HSE06 on r2SCAN geometries gives P63mc 4H-SiC with 1.56% substitution of C by Be (7.6×10²⁰ cm⁻³) (dopants: neutral and periodic, site: quasi-cubic, neighbors: 4 Si, lattice: undoped r2SCAN, site symmetry: 3m, SOC: off) (remark: not checked against measurements; another form is close in energy, and other methods may prefer it; the valence band edge is ill-defined) a theoretical majority-channel Be p gap-level centroid, E − E<sub>VBM</sub> of 0.61 eV, a theoretical bottom of the Be p in-gap level in the majority-spin channel, referenced to the valence band maximum of 0.58 eV, a theoretical top of the majority-spin Be p level in the gap above the valence band edge of 0.61 eV, an occupancy of the majority-spin Be p level in the band gap of 100 % and a share on Be of the majority-spin Be p level in the gap of 27 %.